Crystal; Symmetry; System; Functional; Remark; Surface energy per unit area [J/m²]
tetragonal AgCu2SbSe4(102); I-4; -; DFT (r2SCAN); -; 0.27
tetragonal Zr2Ir(332); I4/mcm; -; DFT (r2SCAN); -; 1.94
monoclinic NaSi(001); C2/c; -; r²SCAN+rVV10; -; 0.43
rhombohedral BaAl2Sb2O7(0001); R32; -; DFT (r2SCAN); -; 0.65
orthorhombic C6O3N6(010); P212121; -; r²SCAN+rVV10; perhaps lowered by a distortion; 0.07
NaBa3Ru2O9; P63/mmc; (10-14) surface; DFT (r2SCAN); -; 0.74
monoclinic ordered GeTe0.5S0.5(11-1); Pm; -; r²SCAN+rVV10; -; 0.34
orthorhombic Ba3Ga3Si(001); Imm2; -; DFT (r2SCAN); -; 0.28
hexagonal HfIrSn(10-11); P-62m; -; DFT (r2SCAN); -; 1.47
fluorite-type PtGa2(111); -; -; DFT (r2SCAN); -; 0.96
rhombohedral Ag6MnCl12(01-12); R-3; -; r²SCAN+rVV10; -; 0.30
cubic Hf2MnIr(110); Fm-3m; without spin polarization; DFT (r2SCAN); -; 2.58
hexagonal Sc3SnN2(0001); P63/mmc; -; DFT (r2SCAN); -; 1.98
orthorhombic HoAlO3(120); -; -; r²SCAN+rVV10; -; 2.17
hexagonal Nb5Si3B(0001); P63/mcm; -; DFT (r2SCAN); -; 2.43
chalcopyrite ZnSiP2; I-42d; (102) surface; r²SCAN+rVV10; -; 1.16
orthorhombic Ba3ThTe7(100); Imm2; -; r²SCAN+rVV10; -; 0.43
tetragonal CaHgSi2P4(102); I-4; -; DFT (r2SCAN); -; 0.64
tetragonal CsCoP(001); P4/nmm; -; r²SCAN+rVV10; -; 0.15
Y2GeI2; R-3m; (0001) surface; r²SCAN+rVV10; -; 0.11
orthorhombic ordered Mg0.5Zn0.5S(320); Pna21; -; r²SCAN+rVV10; -; 0.68
orthorhombic NaSn3Te4(130); Cmmm; -; r²SCAN+rVV10; -; 0.39
Sc2TiO5; Cmcm; (011) surface; DFT (r2SCAN); -; 1.05
monoclinic Zn3Mn3(AsO4)4(001); P21/c; -; r²SCAN+U; -; 0.60